Computed values

According to r2SCAN, Rh_Al in YAl3N4 (Cm) (ordered-alloy cell, site 2a, N coordination number 4, mean interatomic distance to these N atoms 1.95 Å) (remark: this charge state isn't settled) has a distance from the Rh atom to its nearest neighbour, N (charge 0) of 1.98 Å, a displacement of the Rh atom from the lattice site (charge 0) of 0.20 Å, a distance from the Rh atom to its nearest neighbour, N (charge -1) of 2.11 Å, a displacement of the Rh atom from the lattice site (charge -1) of 0.11 Å, a distance from the Rh atom to its nearest neighbour, N (charge -2) of 2.12 Å and a displacement of the Rh atom from the lattice site (charge -2) of 0.09 Å.